First-principles data

With hybrid DFT (HSE06), we obtain for a sheet of ZrS2 (+0.75% uniaxial strain along a shortest lattice vector) an electron affinity of 5.1 eV.
With PET-OMat-S (machine-learned potential), we obtain for ZrSiC2 [P3m1, trigonal] an E_form of 0.0 eV/atom.
With DFT (r2SCAN), we obtain for lithium indium selenide (LiInSe2) [Pna21, orthorhombic] a conduction-band effective mass of 0.26 m0.
Calculations on LaCuNCl [R3m, rhombohedral] (at 6 GPa) with DFT-PBEsol yield a calculated band gap Eg of 1.9 eV.